Simulation summary

* amorphous SiO2 with 4.1 OH/nm², band of the bend of OH bonded to Si (mixed with the Si-O stretch of OH bonded to Si; one mode per cell) at the reacting site after the step O-H* + (O)2Hf(NEtMe)2* → (O)3Hf(NEtMe)* + HNEtMe (earlier: Hf(NEtMe)4 binds at O-H and loses NEtMe as HNEtMe, then the grafted group loses NEtMe as HNEtMe to another O-H), lateral cell size 1.5 nm²: rev-vdW-DF2 (remark: such values missed their lab check in r2SCAN+rVV10; one small patch, and a learned potential made the glass; the product may have lower forms) harmonic wavenumber 902 cm-1